Crystal  Case  Functional  Remark  Result
clean Mo(110)  reaction [C6H17N2Si]* + Mo(CO)6 → [C6H17N2Si]Mo(CO)5* + CO at a full inhibitor layer of bis(dimethylamino)dimethylsilane (bound by SiMe2(NMe2)2 → SiC6H17N2* + ½ H2; 2.0 per nm²), supercell area of 1.54 nm²  rev-vdW-DF2//r2SCAN+rVV10  not checked against measurements; other bonds change too  ΔE_rxn (separated reactants → adsorbed products) 0.33 eV; reaction energy from the separated reactants to the separated products 0.49 eV
W(110) with its terrace covered by 0.9 Cl per nm²  etch step *WOCl + *Cl → WOCl2(g) (the W is an adatom, and takes Cl from the terrace), cell area 1.13 nm²  rev-vdW-DF2//r2SCAN+rVV10  not checked against measurements; the open-shell product is less sure  reaction energy including product desorption 6.10 eV; desorption energy (E_des) of the gas-phase product 5.09 eV; energy to desorb the gaseous product from its lowest-energy adsorbed form found 5.18 eV
surface reaction CCHCHCHCCHC_ads → CCHCHCHC_ads + CHC_ads over Ir(111)  -  RPBE//rev-vdW-DF2  not checked against measurements  ΔE_r (each adsorbed species calculated separately) 0.14 eV
SiH3SiH2SiH2* → SiH2SiH2* + SiH3* reaction on silicon-terminated IrSi(011) (axes b < a < c)  -  optB88-vdW//rev-vdW-DF2  not checked against measurements; an adsorbate has partly split; a pose with a barely broken bond is lower  ΔE_r (each adsorbed species calculated separately) -0.91 eV
a-Si3N4 slab terminated by NH2 (4.3 nm⁻²) and NH (4.3 nm⁻²)  reaction NH2* + AcOH → OAc* + NH3 (AcOH = acetic acid), supercell area of 1.16 nm²  ωB97M-V//r2SCAN+rVV10  not checked against measurements; its edge-sharing tetrahedra may be unusually reactive; one patch of a glass that a learned potential made; the slab has a lower form  ΔE_rxn (separated reactants → adsorbed products) -1.02 eV; reaction energy from the separated reactants to the separated products -0.69 eV; product desorption energy 0.34 eV
methylated a-SiO2 slab modeling SiOCH, bearing 2.8 Si-CH3 groups and 1.4 OH groups per nm²  reaction O-H* + SiH3Me → O-SiH2Me* + H2 (SiH3Me = methylsilane), supercell area of 1.45 nm²  ωB97M-V//r2SCAN+rVV10  not checked against measurements; one patch of a glass that a learned potential made; the slab may have a lower form  ΔE_rxn (separated reactants → adsorbed products) -1.23 eV; reaction energy from the separated reactants to the separated products -1.18 eV; product desorption energy 0.06 eV
otherwise H-terminated 4H-SiC(000-1) with bilayer steps  reaction F* + H* → HF(g) (recombinative desorption) at an atom of a step's edge and a top atom bonded to it (Si-F and C-H), surface supercell of 2.62 nm²  rev-vdW-DF2//r2SCAN+rVV10  not checked against measurements  ΔE_rxn (separated products) 4.16 eV; surface reaction energy excluding product desorption 3.85 eV; E_des of the gaseous product 0.31 eV
PH* → H* + P* on Al/Co-terminated CoAl(110)  -  optB88-vdW//rev-vdW-DF2  not checked against measurements  ΔE_r (each adsorbed species calculated separately) -0.69 eV
Si(001) 2×1 surface without co-adsorbates  reaction SiH3* → SiH2* + H* (decomposition of an adsorbed fragment; the group's H moves to a surface Si atom that is bonded to its site, and its Si atom bonds to a surface Si atom that is bonded to its site) at neighbouring atoms of two dimers in one row (Si-SiH3 and Si-H), surface supercell of 2.36 nm²  rev-vdW-DF2//r2SCAN+rVV10  not checked against measurements; a state with two lone dangling bonds may have a lower, spin-polarized form  Δ_rE -0.12 eV
reaction Ru(C2H5)Cp(CO)2* → Ru(cyclo[CCHCHCHCH])(C2H5)(CO)2* + H* on Ru(10-11)  -  optB88-vdW//rev-vdW-DF2  this method puts whole depositions too far uphill; a ligand is bound by another atom than usual; a pose with a barely broken bond is lower  ΔE_r (each adsorbed species calculated separately) -1.20 eV
bare m-HfO2(-111) surface  etch step SF6(g) → 3 F (each on 1 Hf) + SF3 (near the surface, with no covalent bond to it), where the SF3 is held as a cation (SF6 breaking its S-F bond), cell area 1.31 nm²  r2SCAN+rVV10  not checked against measurements; the path was followed in a higher electronic state  ΔE_rxn (separated reactants → product) -0.82 eV
cleavage of chlorine from surface-bound AlClF2, with AlF2 and Cl both staying adsorbed, on RuAl(100) terminated by aluminum  -  r2SCAN+rVV10//rev-vdW-DF2  this method puts whole depositions too far uphill  ΔE_r (each adsorbed species calculated separately) 1.00 eV
amorphous Al2O3 surface with an OH density of 7.2 nm⁻²  reaction [C2H3O2]* + Ru(tmm)(CO)3 → [C2H3O2]Ru(tmm)(CO)2* + CO (Ru(tmm)(CO)3 = tricarbonyl(trimethylenemethane)ruthenium) at a full inhibitor layer of acetic acid (bound by AcOH + OH* → C2H3O2* + H2O; 5.4 per nm²), less one molecule per cell,, supercell area of 1.11 nm²  r2SCAN+rVV10  not checked against measurements; one patch of a glass that a learned potential made; the reference layer relaxed to a lower form; the slab has a lower form  ΔE_rxn (separated reactants → adsorbed products) 0.66 eV; reaction energy from the separated reactants to the separated products 0.89 eV
elementary step CHCC* + * → CH* + C2* on Al-terminated Al3Ta(110)  -  r2SCAN+rVV10//rev-vdW-DF2  not checked against measurements  ΔE_r (each adsorbed species calculated separately) 1.54 eV
amorphous TiO2 surface with an OH density of 4.1 nm⁻²  reaction O-H* + HfCl4 → O-HfCl3* + HCl at a full inhibitor layer of butanethiol (bound by BuSH + OH* → C4H9S* + H2O; 2.7 per nm²), supercell area of 1.46 nm²  optB88-vdW//r2SCAN+rVV10  not checked against measurements; one patch of a glass that a learned potential made  ΔE_rxn (separated reactants → adsorbed products) -1.08 eV; reaction energy from the separated reactants to the separated products -0.50 eV
dissociation of adsorbed MoNCl4 into adsorbed MoCl4 and N on Mo/N-terminated β-Mo2N(001)  -  r2SCAN+rVV10//rev-vdW-DF2  this method puts whole depositions too far uphill; may include the slab's own magnetism  ΔE_r (each adsorbed species calculated separately) -1.21 eV